{"formula": "zinc-blende GaAs", "sg": "F-43m", "case": "Si on Ga's site next to a vacancy of Ga, charge -1, spin 1/2, about C1 symmetry, nucleus: As with 4 Ga at 2.46 to 2.50 Å, 4.08 Å from the atom with the most spin", "xc": "PBEsol on HSE06 geometries", "remark": "the isotropic part lacks core polarization; in a test radical the isotropic part was over 25% off the all-electron value", "Fermi contact hyperfine constant of ⁷⁵As [MHz]": 18.6, "⁷⁵As dipolar hyperfine coupling A_dip (A∥ = A_iso + 2A_dip) [MHz]": 16.0}
{"formula": "near-interfacial H_i defect in an a-Al2O3/a-SiO2 stack", "case": "d = 3.0 Å from interface 1 into a-Al2O3, bonding: 1 O (q = +1), 2 Al (q = -1), E_F = VBM of a-Al2O3, reference: molecular H2", "xc": "HSE", "remark": "one site in one model; not checked against measurements", "ΔH_f (q = -1) [eV]": 4.43}
{"formula": "the reaction RuCl2(CO)3* + AlH3* → RuCl(CO)3* + AlH3Cl* on Ru(0001)", "xc": "harmonic transition-state theory on r2SCAN+rVV10//rev-vdW-DF2", "remark": "the same calculation in rev-vdW-DF2 missed its lab check on barriers; a ligand is bound by another atom than usual; the saddle has no imaginary mode on a rigid slab; the saddle is mainly another motion than the bond's breaking", "lg(k_rev/s⁻¹) at 300 °C, site-normalised, unit coverages": -1.4}
{"formula": "isolated slab with 6 metal-atom layers built from bulk ferroelectric Pca21 HfO2 in the (100) orientation", "case": "polar axis [001], bare (1×2) slab, 2 Nd on Hf sites and 1 oxygen vacancy per 51 Å², dopants in the 2nd cation layer", "xc": "r2SCAN+rVV10", "remark": "this method missed its lab check; the doped film is only metastable; the doped film is only metastable with the dopants in the middle; includes a rearrangement of a face with the dopants in the middle", "segregation energy relative to the film centre, negative if favourable [eV per Nd]": -0.243}
{"formula": "amorphous MgAl2O4", "case": "one Ne atom, at one cell's lowest site, centred 2.46 Å from the nearest atom of the undisturbed glass, closest contact Ne to Al 2.51 Å", "xc": "r2SCAN+rVV10", "remark": "not checked against measurements; a learned potential made the glass", "E_sol (vs. free gas, < 0 if bound) [eV]": 0.37, "zero-point correction to the dissolution energy [eV]": 0.04}
{"formula": "amorphous indium gallium zinc oxide with an atomic ratio of In:Ga:Zn = 3:2:1", "case": "O atom (neighbours Ga at 1.85 Å (which has 3 O), In at 2.04 Å (6 O), In at 2.28 Å (6 O); 3.04 Å from the defect) at an O vacancy holding one H (charge 0; as H on metal; the missing O was bonded to 2 In, 1 Ga and 1 Zn; nearest metals Zn at 1.9 Å, Ga at 2.0 Å, In at 2.5 Å, In at 3.0 Å and In at 3.6 Å)", "xc": "LAK on r2SCAN geometries", "remark": "a learned potential made the glass; it may ionize in a larger cell; this form is never the stable one in HSE06", "s contribution to the local spin moment in the PAW sphere [electrons]": 0.008, "atomic p spin population (PAW sphere) [electrons]": 0.041}
{"formula": "amorphous-phase MgSiO3", "case": "reaction Si-O + H2 → Si-H + H-O of one molecule with one Si-O bond, at one 1.65 Å bond picked for a low transition state, with the attacked Si bonded to 4 O, and the leaving O to 1 Si and 2 Mg at angles of 93° and 113° to the bond, with the molecule beside it, before it reacts", "xc": "r2SCAN+rVV10", "remark": "a learned potential made the glass", "net Bader charge of the silicon atom under attack [e]": 3.22, "Bader charge on the leaving O atom [e]": -1.64, "net atomic charge of the molecule's attacking H from Bader analysis [e]": -0.05, "AIM charge on the hydrogen atom being transferred [e]": 0.02}
{"formula": "O vacancy close to the SiO2/Si0.5Ge0.5(001) interface, with unstrained Si0.5Ge0.5", "case": "0.0 Å from interface 1 in a-SiO2, coordinated by 2 Si", "xc": "r²SCAN", "remark": "one site in one model; the same calculation in HSE06 missed its lab check", "effective correlation energy U_eff at charge state -1 [eV]": -2.18}
{"formula": "migration of N along a Σ3 [1-10](112) symmetric tilt grain boundary in fcc-Rh", "xc": "r²SCAN", "remark": "this method missed its lab check", "diffusion activation energy along [1-10], including any defect formation [eV]": 0.44, "diffusion activation energy along [11-1], including any defect formation [eV]": 1.44, "activation energy difference relative to bulk diffusion, along the easiest direction [eV]": -0.79, "activation energy in the easiest direction minus the bulk value, plus the segregation energy [eV]": -1.58}
{"formula": "cubic zinc-blende GaN with 12.5% of the cations substituted by Li and 12.5% by P", "case": "fully relaxed, single Ga36Li6P6N48 SQS", "xc": "DFT-LDA", "remark": "not checked against measurements", "lattice constant a [Å]": 4.401}
{"formula": "an O vacancy in amorphous Al-Sn-Zn oxide (Al:Sn:Zn = 1:2:4)", "xc": "HSE06 (relaxed in HSE06)", "remark": "a learned potential made the glass; not checked against measurements", "SD over sites of the lowest one-hop vacancy diffusion barrier, charge state +2 [eV]": 0.39}
{"formula": "breaking of the Si–N bond in the SiCN model compound Si(CH3)3-NHSiH3 by HF combined with H3PO4 under aqueous conditions", "case": "3 extra explicit H2O, [preassociated etchant] = 1 M, direct route, no adduct", "xc": "ωB97M-V/SMD//B3LYP-D4", "remark": "this method missed its lab check; a lower path may exist; ωB97M-V's Si-N barriers are far below those from measured etch rates", "Gibbs free energy barrier at 25 °C (largest rise from the reactants or any preceding minimum) [kJ mol⁻¹]": 34.0, "log₁₀(k_TST/s⁻¹) per bond (25 °C, [preassociated etchant] = 1 M)": 6.8}
{"formula": "gaseous SbHF2", "case": "name: difluorohydridoantimony", "xc": "G0W0@ωB97X-D3(BJ)//ωB97X-D3(BJ)", "remark": "not checked against measurements", "binding energy of occupied level 2, counted from the highest, with levels of like energy grouped [eV]": 14.0, "binding energy of occupied level 3, counted from the highest, with levels of like energy grouped [eV]": 14.5, "binding energy of occupied level 4, counted from the highest, with levels of like energy grouped [eV]": 14.8, "binding energy of occupied level 5, counted from the highest, with levels of like energy grouped [eV]": 15.3, "binding energy of occupied level 6, counted from the highest, with levels of like energy grouped [eV]": 15.7, "binding energy of occupied level 7, counted from the highest, with levels of like energy grouped [eV]": 16.0}
{"formula": "rhombohedral LaAlO3", "sg": "R-3c", "case": "vanadium (V, which isn't a vacancy) on Al's site, in its lowest form at each charge", "xc": "r²SCAN", "remark": "rough, as the host's stress is far from linear; the supercell may bias an open shell's anisotropy; not checked against measurements", "slope of defect formation energy vs. (001) biaxial tensile strain, charge state +1, Fermi level at VBM [meV/%]": -74, "minimum ∂E_form/∂ε over orientations, uniaxial tension along [100] with lateral relaxation, charge state +1, Fermi level at E_v [meV/%]": -23, "maximum strain derivative of the defect formation energy over orientations, uniaxial tension along [100], charge state +1, Fermi level at the VBM [meV/%]": -11}
{"formula": "Si dangling bond with two Si and one O back bonds near the Si(001)/HfSiO4 interface", "case": "0.6 Å into the Si from interface 2, the lower (001) face of Si against HfSiO4, total charge 0, reaction: Si-H + H′2 → Si-H′ + HH′", "xc": "HSE", "remark": "one path at one site in one model; this method missed its lab check", "E(initial) w.r.t. isolated passivated site (q = 0) + gas-phase H2 [eV]": 0.23, "energy of the transition state with respect to a lone neutral passivated site and a free H2 molecule [eV]": 2.25, "energy of the final state with respect to the neutral passivated site alone and a free H2 molecule [eV]": 0.22}
{"formula": "the gas-phase abstraction Nb((CH3)3CN)(N(CH3)2)3 + CH3 → Nb(CH3C(CH2)(CH3)N)(N(CH3)2)3 + CH4", "xc": "ωB97M-V//ωB97X-D3(BJ)", "remark": "this method missed its lab check on transition metals' reaction enthalpies", "enthalpy change from reactants to products at 298 K [kJ mol⁻¹]": -4.6, "Gibbs free energy of reaction at 100 °C and 1 bar [kJ mol⁻¹]": -11.1, "Gibbs free energy of reaction at 200 °C and 1 bar [kJ mol⁻¹]": -12.4, "Gibbs free energy of reaction at 300 °C and 1 bar [kJ mol⁻¹]": -13.6, "Gibbs free energy of reaction at 400 °C and 1 bar [kJ mol⁻¹]": -14.8}
{"formula": "the gas-phase oxidative addition Pt(CH3)2(CO)2 + HBr → PtH(CH3)2Br(CO)2", "xc": "transition-state theory with Eckart tunneling on ωB97M-V//ωB97X-D3(BJ)", "remark": "this method missed its lab check on rates; may be far slower at low pressure", "log10 of the bimolecular rate constant in cm³/(molecule·s) at 100 °C (high-pressure limit)": -28.7, "log10 of the bimolecular rate constant in cm³/(molecule·s) at 200 °C (high-pressure limit)": -25.4, "log10 of the bimolecular rate constant in cm³/(molecule·s) at 300 °C (high-pressure limit)": -23.2, "log10 of the bimolecular rate constant in cm³/(molecule·s) at 400 °C (high-pressure limit)": -21.7}
{"formula": "O vacancy near the interface of amorphous HfO2 on one-layer WSe2", "case": "3.2 Å from interface 1 in a-HfO2, coordinated by 3 Hf", "xc": "HSE06+D3(BJ)", "remark": "one site in one model; a nearby site is lower; a lower state of another sort isn't counted; the defect moves or rebonds away from this site; a lower structure may be missing; this method missed its lab check", "unrelaxed +1 → +2 transition level above the valence band of monolayer WSe2 [eV]": 1.16, "E_relax after vertical transition (+1 → +2) [eV]": 0.23, "ΔQ (+2/+1) [amu^½ Å]": 2.6}
{"formula": "amorphous indium gallium zinc oxide with an atomic ratio of In:Ga:Zn = 3:1:2", "case": "Zn atom (bonded to 3 O and 1 H; to 4 O without the defect; 1.88 Å from the defect) at an O vacancy holding two H (charge +2; as one H on metal and a hydroxyl; the missing O was bonded to 1 In and 2 Zn; nearest metals Zn at 1.9 Å, Zn at 2.0 Å, In at 2.1 Å, In at 3.3 Å and Ga at 3.4 Å)", "xc": "r²SCAN", "remark": "such values missed their lab check; a learned potential made the glass", "zinc-67 quadrupolar coupling C_Q [MHz]": 19.0, "η (EFG)": 0.79}
{"formula": "reaction Cu(P(CH3)3)(acac)* + H* → Cu(P(CH3)3)* + Hacac* on Al/Cu-terminated θ-CuAl2(101)", "case": "Hacac: acetylacetone (enol), acac: acetylacetonate", "xc": "RPBE//rev-vdW-DF2", "remark": "only an estimate, as no saddle converged", "E_act vs. separately adsorbed reactants [eV]": 0.99}
{"formula": "substitutional phosphorus on an hafnium site in a-Hf41Si11N48", "case": "averaged over sites", "xc": "r²SCAN", "remark": "not checked against measurements; a learned potential made the glass; some hops differ from the host atom's; only 1 site gave a value; sites were chosen for an easy hop of the host's atom", "vacancy binding energy, E_b, with a neighbouring Hf vacancy (positive if attractive) [eV]": 0.13, "ΔE_a vs Hf self-diffusion, vacancy hop (barrier difference − binding) [eV]": 0.42}
{"formula": "4H-SiC", "sg": "P63mc", "case": "B on Si's site next to Sc on Si's site, 4H polytype, charge 0, on the Si site with 4 C at 1.88 to 1.89 Å", "xc": "r²SCAN", "Bader partial charge q on one silicon atom lying 4.0 Å from the defect center [e]": 2.73, "Bader partial charge q on one silicon atom lying 4.4 Å from the defect center [e]": 2.56, "Bader partial charge q on one carbon atom lying 6.1 Å from the defect center [e]": -2.68}
{"formula": "8-formula-unit perovskite SrZrO3 cell containing 1 Sc and 1 Nb in place of Zr atoms", "case": "lowest-energy arrangement found, stress-free relaxation, SG P-1, pseudocubic axes chosen so a ≤ b ≤ c, single domain at 0 K with strain fixed", "xc": "DFT-LDA", "remark": "the same calculation in r2SCAN+rVV10 missed its lab check", "average total (electronic + ionic) dielectric constant": 36.8, "a-axis static dielectric constant": 35.9, "static dielectric tensor component ε_bb": 38.0, "zero-frequency relative permittivity for E ∥ c": 36.6}
{"formula": "Al_2 on TiN(111):F, with F in all sites of the next N layer", "xc": "r2SCAN+rVV10", "remark": "an idealized termination; this method missed its lab check; reactions weren't searched for, so a lower one may exist", "ΔE (surface-bond-breaking vs lowest-energy intact configuration) [eV]": -2.19}